CsK2Bi in Fm-3m, cubic | DFT (r2SCAN) | average volume per atom 42.5 Å^3/atom
V2Sn in I4/mmm, tetragonal | DFT (PBEsol) | average volume per atom 15.4 Å^3/atom
Rb3ClBr2 in Immm, orthorhombic | DFT (r2SCAN) | average high-frequency dielectric constant 2.355 | n_∞ (orientational average) 1.535
Nb2Mo2CN3 in P3m1, trigonal | PET-MAD-S 1.6 (machine-learned potential) | elastic tensor component C44 203.1 GPa | ν_VRH 0.217 | aggregate compressional wave velocity V_P 7.725 km s⁻¹ | transverse sound velocity v_t of the polycrystalline aggregate 4.644 km s⁻¹ | Debye temperature from elastic constants 696.8 K
PtNi5 in P-6m2, hexagonal, -1.5% biaxial strain in the (0001) plane | hybrid DFT (HSE06) (remark: doubtful: the run may have ended in a false, metastable or unconverged electronic or spin state) | energy difference ΔE with respect to the unstrained lattice 75.74 meV/atom
ZnTeO4 in P2/c, monoclinic | DFT (r2SCAN) | electron effective mass 0.27 m0
In2TiAlSb2P2 in P1, triclinic | PET-OMat-S (machine-learned potential) | average volume per atom 28.3 Å^3/atom
Ca4MgTe5 in Immm, +2% biaxial strain in the (001) plane | DFT (r2SCAN) | average volume per atom 32.2 Å^3/atom
Sr4SeTe3 in Cmmm, orthorhombic | DFT-LDA | static dielectric constant 11.8
RbHg2InSe4 in I222, orthorhombic | AM05 (remark: doubtful) | direction-averaged hole mass m_h (harmonic mean) 1.684 m0
YAuO2 in R-3m, rhombohedral | DFT (r2SCAN) | average high-frequency dielectric constant 5.121 | n_∞ (orientational average) 2.263 | signed birefringence (n_ε − n_ω) -0.108
Zr5W in C2/m | DFT (PBEsol) | Debye temperature from elastic constants 266.4 K